DFT results

Compound	Case	Theory	Remark	Result
aqueous cleavage of the Si-Si bond of Si(OH)-Si under the dimer of a nine-atom cage cut from Si(100) and capped with H (a cluster model of silicon) by F⁻	with 3 extra explicit water molecules and 1 M etchant, via an associative route	ωB97M-V/SMD//B3LYP-D4	this method missed its lab check	electronic energy of the product complex relative to the separated reactants -119.3 kJ/mol
gas-phase reaction Cu(iPr-amd) → CuH + CH3CH(CH3)NC(CH3)NC(CH3)CH3	iPr-amd: N,N'-diisopropylacetamidinate	r²SCAN-D4//PBE0-D3(BJ)	not checked against measurements	reaction enthalpy at 298 K 128.4 kJ/mol
Mo(NH)I* → Mo(NH)* + I* on the Mo/N-terminated β-Mo<sub>2</sub>N(001) surface	-	harmonic transition-state theory on r²SCAN+rVV10//rev-vdW-DF2	the same calculation in rev-vdW-DF2 missed its lab check on barriers; the program warned about an electronic state	log10 of the forward rate constant in s⁻¹ (200 °C) 7.7; log10 of the forward rate constant in s⁻¹ (300 °C) 8.6; log10 of the forward rate constant in s⁻¹ (400 °C) 9.2; log10 of the backward rate constant in s⁻¹ (300 °C, per site at unit coverages) 11.3
otherwise H-covered Si(001)-2×1	band of the rock of SiH2 bonded to Cl and Si (mixed with the motion of the slab's own bonds; one mode per cell) at the reacting site after the step SiH2Cl2(g) → SiH2Cl* + Cl* (at the two atoms of one dimer (bare Si and bare Si)), 2.4 nm² cell	r²SCAN+rVV10	not checked against measurements; this method's intensities are noisy on Si and Ge, and weak ones by twofold or more; the product may have lower forms	infrared intensity (per cell, field normal to the surface) 0.9 km/mol
the reaction BHOC(CH3)(CHC(CH3)(O))* → BOC(CH3)(CHC(CH3)(O))* + H* on Mo(321)	-	RPBE//rev-vdW-DF2	-	activation barrier from the adsorbed reactant 0.21 eV
SiO<sub>2</sub> (amorphous, dried, strained and exposed Si, free OH: 1.4/nm²)	S atom (bonded to H and C, and to Si of the surface) of intact adsorbed EtSH, surface coverage 0.69 nm⁻²	HSE06 ΔSCF on r²SCAN+rVV10 geometries	not checked against measurements; one small patch, and a learned potential made the glass; the surface is metastable, as it has a lower form; at best metastable, as a reacted form is lower	core-level S 2p3/2 binding-energy shift (relative to S bonded to H and C in gaseous EtSH) 1.78 eV
the reaction SiF2* → SiF* + F* on Ni/Si-terminated NiSi(111)	-	r²SCAN+rVV10//rev-vdW-DF2	not checked against measurements	reaction energy (each species adsorbed separately) -0.83 eV
crystalline silicon (Fd-3m) with 9.2×10²⁰ cm⁻³ of bismuth impurities occupying 1.85% of the lattice sites	periodically repeated neutral dopants, lattice constants fixed at the undoped r2SCAN values, no SOC	r2SCAN	not checked against measurements	Fermi level above the conduction band edge (undoped host with as many electrons in rigid bands) 0.260 eV; density of states at the Fermi level (undoped host with as many electrons in rigid bands) 6.4e+21 per eV per cm³
ZB InAs	beryllium on the indium site, charge state -1, free-carrier scattering neglected, defect concentration 1 × 10²⁰ cm⁻³	HSE06 (partly with r²SCAN force constants) + T-matrix and Boltzmann transport	the same calculation in r2SCAN missed its lab check on dopants that give free carriers; the defect's scattering is probably a little low	mean phonon-defect scattering rate from the force-constant change alone (0.5 THz) 0.021 ns⁻¹; mean phonon-defect scattering rate from the force-constant change alone (1 THz) 0.67 ns⁻¹; mean phonon-defect scattering rate from the force-constant change alone (1.5 THz) 11 ns⁻¹; mean phonon-defect scattering rate from the force-constant change alone (2 THz) 50 ns⁻¹
Si–C bond oxidation by H<sub>2</sub>O<sub>2</sub> in aqueous solution for the Si(OSiH<sub>3</sub>)<sub>3</sub>-CH<sub>3</sub> cluster model of low-k organosilicate glass	concerted oxidation pathway, an alternative to the lowest one located, 3 additional explicit waters, etchant concentration 1 mol/L	PBE0-D3(BJ)/SMD//B3LYP-D4	this method missed its lab check	Gibbs energy barrier at 25 °C (largest rise from the reactants or any minimum reached first) 161.7 kJ/mol
hydrogenated amorphous silicon carbonitride (SiCN:H) with 39% H (modelled as Si36N22C28H54)	reaction Si-N + CH3OH → Si-OCH3 + H-N of one molecule with one Si-N bond, at one 1.76 Å bond picked as typical, with the attacked Si bonded to 4 N, and the leaving N to 1 H and 2 Si at angles of 112° and 113° to the bond, in the product	r²SCAN+rVV10	the glass is a bond-switching model; other bonds change too	distance from the attacked Si to the leaving N 4.17 Å; distance from the attacked Si to the molecule's O 1.72 Å; distance from the molecule's O to the transferred H 2.46 Å; distance from the leaving N to the transferred H 1.01 Å
an extra Na atom in amorphous SiOₓ with x = 1.5	charge +1, Fermi level at mid-gap, mean over cells' lowest sites	r2SCAN	not checked against measurements; the glass is a bond-switching model	solution energy (against bulk Na) -1.01 eV; solution energy (against a free Na atom) -2.09 eV